monoclinic MoAl5 (No. 15), antimony dopant on a molybdenum site (Sb_Mo), 1 of 6 replaced / HSE (remark: doubtful: it includes the strain energy of another functional's geometry) / ΔE_sub 4.79 eV
2H-copper aluminum dioxide (No. 194), scandium dopant on a copper site (Sc_Cu), 1 of 8 replaced / GGA-PBEsol / ΔE_sub -1.14 eV
orthorhombic ordered Ga1.5Al0.5NP (No. 38), boron dopant on an aluminum site (B_Al), 1 of 4 replaced / LDA (remark: doubtful: it includes the strain energy of another functional's geometry) / ΔE_sub 2.14 eV
MgZr2In (P4/mmm), Sn substituting for In, 1 in 8 / HSE / ΔE_sub -0.51 eV
trigonal Ca2Bi2Se5 (No. 164), strontium dopant on a calcium site (Sr_Ca), 1 of 8 replaced / PET-MAD-S 1.6+D3(BJ) (machine-learned potential) / ΔE_sub -0.03 eV
tetragonal La2Ir3AgSb4 (No. 115), platinum dopant on an iridium site (Pt_Ir) (4-fold site), 1 of 12 replaced / r²SCAN / ΔE_sub -1.09 eV
triclinic La6SiGe2Se3 (No. 2), phosphorus dopant on a germanium site (P_Ge), 1 of 6 replaced / HSE (remark: doubtful: it includes the strain energy of another functional's geometry) / ΔE_sub -2.06 eV
hexagonal BaNi2Al9 (No. 191), silver dopant on a nickel site (Ag_Ni), 1 of 4 replaced / r²SCAN / ΔE_sub 2.84 eV
tetragonal LaCu2GeSi (No. 107), indium dopant on a silicon site (In_Si), 1 of 5 replaced / r²SCAN / ΔE_sub 0.71 eV
yavapaiite-type BaZrP2O8, sulfur dopant on an oxygen site (S_O) (site 2 of 3), 1 of 32 replaced / r²SCAN / ΔE_sub 2.78 eV
hexagonal Ti3Se4 (No. 176), niobium dopant on a titanium site (Nb_Ti), 1 of 12 replaced / HSE (remark: doubtful: it includes the strain energy of another functional's geometry) / ΔE_sub 0.84 eV
trigonal SnGeSi10 (No. 156), aluminum dopant on a silicon site (Al_Si) (site 9 of 10), 1 of 40 replaced / r²SCAN (remark: doubtful) / ΔE_sub 0.32 eV
orthorhombic La2PdSi3 (No. 69), yttrium dopant on a lanthanum site (Y_La) (next to 4 Pd and 8 Si), 1 of 8 replaced / HSE / ΔE_sub 0.10 eV
rhombohedral Sc4IrPt2Zn (No. 166), lanthanum dopant on a scandium site (La_Sc) (8-fold site), 1 of 16 replaced / GGA-PBEsol / ΔE_sub 1.26 eV
tetragonal Y3Ru2In (No. 123), lead dopant on an indium site (Pb_In), 1 of 4 replaced / PET-MAD-S 1.6 (machine-learned potential) / ΔE_sub 0.16 eV
hexagonal PtZn2Al (No. 194), silicon dopant on an aluminum site (Si_Al), 1 of 8 replaced / r2SCAN+SOC / ΔE_sub 0.54 eV
monoclinic BeSb2 (No. 15), arsenic dopant on an antimony site (As_Sb) (site 2 of 5), 1 of 32 replaced / GGA-PBEsol / ΔE_sub -0.18 eV
velikite (Cu2HgSnS4), aluminum dopant on a tin site (Al_Sn), 1 of 4 replaced / GGA-PBEsol / ΔE_sub -1.45 eV
orthorhombic Sr4Mg3 (No. 65), lithium dopant on a magnesium site (Li_Mg), 1 of 12 replaced / GGA-PBEsol / ΔE_sub 0.12 eV
CdMn2Br6, sulfur dopant on a bromine site (S_Br) in a sheet, 1 of 24 replaced / HSE (remark: doubtful: it includes the strain energy of another functional's geometry) / ΔE_sub 2.23 eV
CdHgTe2 (P3m1), Bi substituting for Te (site 4 of 6), 1 in 24 / SevenNet-0 (machine-learned potential) / ΔE_sub 0.58 eV
monoclinic Bi2Se3O10 (No. 15), tellurium dopant on a selenium site (Te_Se) (4-fold site), 1 of 6 replaced / r²SCAN (remark: doubtful) / ΔE_sub 0.10 eV
orthorhombic Ca2TaIr4Ga3 (No. 21), silicon dopant on a gallium site (Si_Ga) (4-fold site), 1 of 9 replaced / GGA-PBEsol (remark: doubtful: it relaxed to a cell whose proportions differ from the given one's by over 8%) / ΔE_sub -0.72 eV
rhombohedral WSi4C5 (No. 160), niobium dopant on a tungsten site (Nb_W), 1 of 4 replaced / r2SCAN+SOC / ΔE_sub -1.01 eV
rock-salt cadmium(II) selenide, antimony dopant on a cadmium site (Sb_Cd), 1 of 16 replaced / GGA-PBEsol / ΔE_sub -0.05 eV
hexagonal La3Co3Sb (No. 176), bismuth dopant on an antimony site (Bi_Sb), 1 of 4 replaced / r²SCAN (remark: doubtful: the cells may differ in a second way, such as a distortion that only some of them made, so their differences needn't come from the stated change) / ΔE_sub 0.16 eV
RuRhGa2 (P4/mmm), Au substituting for Rh, 1 in 8 / BEEF-vdW (remark: doubtful: it includes the strain energy of another functional's geometry) / ΔE_sub 1.26 eV
beta-trilithium tantalate, germanium dopant on a tantalum site (Ge_Ta), 1 of 4 replaced / SevenNet-0 (machine-learned potential) / ΔE_sub 6.10 eV
tetragonal CaCo2BP (No. 107), manganese dopant on a cobalt site (Mn_Co), 1 of 10 replaced / r2SCAN+rVV10 / ΔE_sub 0.50 eV
Sc2ZrN2 (R-3m), Hf substituting for Sc, 1 in 14 / r2SCAN+SOC / ΔE_sub 0.41 eV
rhombohedral ordered Hg0.5Zn0.5Se0.25Te0.75 (No. 160), phosphorus dopant on a selenium site (P_Se), 1 of 4 replaced / r2SCAN+SOC (remark: doubtful: it includes the strain energy of another functional's geometry) / ΔE_sub 1.32 eV
MgY2ScC (P4/mmm), Cd substituting for Sc, 1 in 6 / GGA-PBEsol / ΔE_sub 0.88 eV